- Sc3GaO in Pm-3m, spin-orbit: if heavy: isotropic Eliashberg theory in r2SCAN Tc from the isotropic Eliashberg equations using r2SCAN with any SOC correction applied 0.3 K
- V5Si3 in I4/mcm, spin-orbit: if heavy: isotropic Eliashberg theory in r2SCAN Tc from the isotropic Eliashberg equations using r2SCAN with any SOC correction applied 0.3 K
- tetragonal scandium monotelluride (ScTe) in P4/nmm, spin-orbit: if heavy: Eliashberg theory (on r2SCAN's linear response, with PBEsol's spin-orbit correction) Tc from the isotropic Eliashberg equations using r2SCAN with any SOC correction applied 2.9 K, anisotropic Migdal–Eliashberg critical temperature Tc (r²SCAN, SOC-corrected where applicable) 3.3 K, total EPC strength 0.75, r2SCAN logarithmically averaged phonon energy ħω_log, with the spin-orbit coupling correction if any 8.9 meV, Sommerfeld constant from r2SCAN with any spin-orbit coupling correction included 5.36 mJ/(mol K²), r2SCAN London penetration depth λL in the clean limit, including any SOC correction 78 nm